DFT results

Task: estimate the r2SCAN ΔSCF on r2SCAN+rVV10 geometries result for a surface Ti atom (bonded to 5 N, and to S of the adsorbate; level with the adsorbate-free surface's top heavy atom; one of 2 alike) beside reacted SF4 (split into FS (on Ti) and 3 × F (on Ti)) on bare TiN(100) (coverage 0.86 per nm²) (remark: its lab check passed, but had no case like this; its calibration, in a metal, may not carry over; other products may be lower).
Answer: core-level Ti 2p3/2 binding energy (from the Fermi level, calibrated to one measured line) 454.99 eV

Q: What does r2SCAN ΔSCF on r2SCAN+rVV10 geometries give for a surface Ti atom (bonded to 5 O, and to O of the adsorbate; 0.9 Å below the adsorbate-free surface's top heavy atom; one of 2 alike) beside intact adsorbed W(CO)6 on pristine anatase TiO2(101) (adsorbed at a surface density of 0.86 × 10¹⁴ per cm²) (remark: its lab check passed, but had no case like this; its calibration, in a metal, may not carry over; less sure, as electrons probably drifted into a level that the hole pulls down; less sure for a transition metal in a compound)?
A: The core-level Ti 2p3/2 binding energy (from the vacuum level of the adsorbate-free surface, calibrated to one measured line) is 463.27 eV.

Q: What does r2SCAN ΔSCF on r2SCAN+rVV10 geometries give for a surface Ti atom (bonded to H and 8 Si, and to C of the adsorbate; level with the adsorbate-free surface's top heavy atom) beside intact adsorbed dicobalt hexacarbonyl tert-butylacetylene on bare C54-TiSi2(001) (coverage 0.64 per nm²) (remark: its lab check passed, but had no case like this; the thin slab distorts; the surface is metastable, as it has a lower form; partly dissociated, with a bond stretched by over 18%; its calibration, in a metal, may not carry over)?
A: The core-level Ti 2p3/2 binding energy (from the Fermi level, calibrated to one measured line) is 453.75 eV.